With HSE06, we obtain for a neutral Pd vacancy (VPd) (site 3 of 5) in MgPd$_{14}$In in P4/mmm, #123 (32-atom cell) an electronic density of states near the Fermi level (within about 0.4 eV) of 0.787 states/eV per atom.